Calculations on BaAu5Ga2 (Immm) with r²SCAN yield a number of electrons in occupied 5p states per Ba atom of 6.0, a barycentre of the filled part of the Ba 5p band referenced to the Fermi energy of -13.56 eV, a number of electrons in occupied 5d states per Au atom of 9.7, a barycentre of the filled part of the Au 5d band referenced to the Fermi energy of -4.48 eV, a number of electrons in occupied 4s states per Ga atom of 1.4 and a barycentre of the filled part of the Ga 4s band referenced to the Fermi energy of -6.60 eV. With r2SCAN+rVV10, we obtain for TlZrS2Cl (P21/m) a number of electrons in occupied 6s states per Tl atom of 1.9, a thallium 6s band centre (filled states only, valence band top at zero) of -3.90 eV, a number of electrons in occupied 6p states per Tl atom of 0.8, a number of electrons in occupied 4d states per Zr atom of 2.5, a number of electrons in occupied 3p states per S atom of 4.6 and a sulfur 3p band centre (filled states only, valence band top at zero) of -2.29 eV. Calculations on Sc6Ir7Al16 (Fm-3m) with r²SCAN yield a number of electrons in occupied 3d states per Sc atom of 1.8, a barycentre of the filled part of the Sc 3d band referenced to the Fermi energy of -2.03 eV, a number of electrons in occupied 5d states per Ir atom of 8.2, a barycentre of the filled part of the Ir 5d band referenced to the Fermi energy of -3.53 eV, a number of electrons in occupied 3p states per Al atom of 2.3 and a barycentre of the filled part of the Al 3p band referenced to the Fermi energy of -4.03 eV. With r²SCAN, we obtain for PaBaCsO4 (I4mm) a number of electrons in occupied 5f states per Pa atom of 1.6, a protactinium 5f band centre (filled states only, valence band top at zero) of -1.54 eV, a number of electrons in occupied 2p states per O atom of 4.9 and an oxygen 2p band centre (filled states only, valence band top at zero) of -1.77 eV. With r²SCAN, we obtain for PdV2N (Pmmn) a number of electrons in occupied 3d states per V atom of 3.7, a barycentre of the filled part of the V 3d band referenced to the Fermi energy of -2.59 eV, a number of electrons in occupied 4d states per Pd atom of 9.2, a barycentre of the filled part of the Pd 4d band referenced to the Fermi energy of -3.45 eV, a number of electrons in occupied 2p states per N atom of 4.1 and a barycentre of the filled part of the N 2p band referenced to the Fermi energy of -6.60 eV. With r²SCAN, we obtain for Ga5Au2Ca (C2/m) a number of electrons in occupied 5d states per Au atom of 9.5, a barycentre of the filled part of the Au 5d band referenced to the Fermi energy of -5.60 eV, a number of electrons in occupied 4s states per Ga atom of 1.2, a barycentre of the filled part of the Ga 4s band referenced to the Fermi energy of -6.39 eV, a number of electrons in occupied 4p states per Ga atom of 2.2 and a barycentre of the filled part of the Ga 4p band referenced to the Fermi energy of -4.02 eV. Calculations on MgLa2 (I4/mmm) with r²SCAN yield a number of electrons in occupied 5d states per La atom of 2.5, a barycentre of the filled part of the La 5d band referenced to the Fermi energy of -1.00 eV, a number of electrons in occupied 4f states per La atom of 0.1 and a barycentre of the filled part of the La 4f band referenced to the Fermi energy of -0.63 eV. Calculations on Hg2NiPoO6 (R-3) with r2SCAN+U yield a number of electrons in occupied 2p states per O atom of 5.1 and a barycentre of the filled part of the O 2p band referenced to the Fermi energy of -2.56 eV. With r²SCAN, we obtain for Y2GaAlC (P4/mmm) a number of electrons in occupied 3p states per Al atom of 1.8, a number of electrons in occupied 2p states per C atom of 3.6 and a barycentre of the filled part of the C 2p band referenced to the Fermi energy of -3.39 eV. Calculations on TiMgGd2O6 (P2_1/c) with r²SCAN yield a number of electrons in occupied 5d states per Gd atom of 1.2, a gadolinium 5d band centre (filled states only, valence band top at zero) of -2.45 eV, a number of electrons in occupied 4f states per Gd atom of 7.1, a gadolinium 4f band centre (filled states only, valence band top at zero) of -2.17 eV, a number of electrons in occupied 3d states per Ti atom of 1.9 and a titanium 3d band centre (filled states only, valence band top at zero) of -2.87 eV. Calculations on Sb4SiTe7 (P-3m1) with r2SCAN+rVV10 yield a number of electrons in occupied 5s states per Sb atom of 1.9, an antimony 5s band centre (filled states only, valence band top at zero) of -9.32 eV, a number of electrons in occupied 5p states per Sb atom of 2.8, a number of electrons in occupied 3p states per Si atom of 2.2, a number of electrons in occupied 5s states per Te atom of 1.9 and a tellurium 5s band centre (filled states only, valence band top at zero) of -11.58 eV. Calculations on K2MnP2O8 (P-3) with r2SCAN+U yield a number of electrons in occupied 3p states per K atom of 6.0, a potassium 3p band centre (filled states only, valence band top at zero) of -11.09 eV, a number of electrons in occupied 3d states per Mn atom of 4.7, a manganese 3d band centre (filled states only, valence band top at zero) of -4.02 eV, a number of electrons in occupied 3p states per P atom of 1.0 and a phosphorus 3p band centre (filled states only, valence band top at zero) of -4.73 eV. With r2SCAN+rVV10, we obtain for Pb9As4S15 (R3m) a number of electrons in occupied 6s states per Pb atom of 1.9, a lead 6s band centre (filled states only, valence band top at zero) of -6.84 eV, a number of electrons in occupied 6p states per Pb atom of 1.5, a number of electrons in occupied 4s states per As atom of 1.8, an arsenic 4s band centre (filled states only, valence band top at zero) of -10.49 eV and a number of electrons in occupied 4p states per As atom of 2.8. Calculations on Cu4Mg3Ge2 (P-62m) with r²SCAN yield a number of electrons in occupied 3d states per Cu atom of 9.8, a barycentre of the filled part of the Cu 3d band referenced to the Fermi energy of -3.16 eV, a number of electrons in occupied 4s states per Ge atom of 1.7, a barycentre of the filled part of the Ge 4s band referenced to the Fermi energy of -8.69 eV, a number of electrons in occupied 4p states per Ge atom of 3.9 and a barycentre of the filled part of the Ge 4p band referenced to the Fermi energy of -3.00 eV. With r²SCAN, we obtain for Ti3BTe (P21/m) a number of electrons in occupied 5p states per Te atom of 4.3 and a barycentre of the filled part of the Te 5p band referenced to the Fermi energy of -5.05 eV. With r²SCAN, we obtain for In15Mg4Ca (P4/mmm) a number of electrons in occupied 5s states per In atom of 1.3, a barycentre of the filled part of the In 5s band referenced to the Fermi energy of -4.98 eV, a number of electrons in occupied 5p states per In atom of 2.1 and a barycentre of the filled part of the In 5p band referenced to the Fermi energy of -3.34 eV. Calculations on Ti4GaSnN2 (P-6m2) with r²SCAN yield a number of electrons in occupied 5s states per Sn atom of 1.4, a barycentre of the filled part of the Sn 5s band referenced to the Fermi energy of -8.24 eV, a number of electrons in occupied 5p states per Sn atom of 2.8, a barycentre of the filled part of the Sn 5p band referenced to the Fermi energy of -4.25 eV, a number of electrons in occupied 2p states per N atom of 4.1 and a barycentre of the filled part of the N 2p band referenced to the Fermi energy of -5.67 eV. Calculations on Ni2MgCa2 (C2/c) with r²SCAN yield a number of electrons in occupied 3d states per Ni atom of 9.1 and a barycentre of the filled part of the Ni 3d band referenced to the Fermi energy of -1.48 eV. With r²SCAN, we obtain for Al6Ga12V (R-3) a number of electrons in occupied 3d states per V atom of 4.2, a barycentre of the filled part of the V 3d band referenced to the Fermi energy of -1.65 eV, a number of electrons in occupied 4s states per Ga atom of 1.1, a barycentre of the filled part of the Ga 4s band referenced to the Fermi energy of -6.07 eV, a number of electrons in occupied 4p states per Ga atom of 2.0 and a barycentre of the filled part of the Ga 4p band referenced to the Fermi energy of -3.95 eV. Calculations on VNbF6 (P-1) with r2SCAN+U yield a number of electrons in occupied 4d states per Nb atom of 2.5, a niobium 4d band centre (filled states only, valence band top at zero) of -5.56 eV, a number of electrons in occupied 3d states per V atom of 3.3, a vanadium 3d band centre (filled states only, valence band top at zero) of -1.44 eV, a number of electrons in occupied 2p states per F atom of 5.6 and a fluorine 2p band centre (filled states only, valence band top at zero) of -6.99 eV. Calculations on C6H4AgNO2 (P2_1/c) with r2SCAN+rVV10 yield a number of electrons in occupied 2p states per N atom of 3.6, a nitrogen 2p band centre (filled states only, valence band top at zero) of -5.12 eV, a number of electrons in occupied 1s states per H atom of 0.7 and a hydrogen 1s band centre (filled states only, valence band top at zero) of -6.41 eV. With r²SCAN, we obtain for ThPd6Pb (P4/mmm) a number of electrons in occupied 6d states per Th atom of 2.6, a barycentre of the filled part of the Th 6d band referenced to the Fermi energy of -3.61 eV, a number of electrons in occupied 5f states per Th atom of 0.7, a barycentre of the filled part of the Th 5f band referenced to the Fermi energy of -2.92 eV, a number of electrons in occupied 4d states per Pd atom of 9.3 and a barycentre of the filled part of the Pd 4d band referenced to the Fermi energy of -3.11 eV. With r²SCAN, we obtain for Ru3Ir (P63/mmc) a number of electrons in occupied 4d states per Ru atom of 7.1, a barycentre of the filled part of the Ru 4d band referenced to the Fermi energy of -3.43 eV, a number of electrons in occupied 5d states per Ir atom of 7.8 and a barycentre of the filled part of the Ir 5d band referenced to the Fermi energy of -4.06 eV. Calculations on Au2SrSb2 (P4/nmm) with r2SCAN+rVV10 yield a number of electrons in occupied 5d states per Au atom of 9.7, a barycentre of the filled part of the Au 5d band referenced to the Fermi energy of -5.11 eV, a number of electrons in occupied 5s states per Sb atom of 1.8, a barycentre of the filled part of the Sb 5s band referenced to the Fermi energy of -9.72 eV, a number of electrons in occupied 5p states per Sb atom of 3.9 and a barycentre of the filled part of the Sb 5p band referenced to the Fermi energy of -3.57 eV.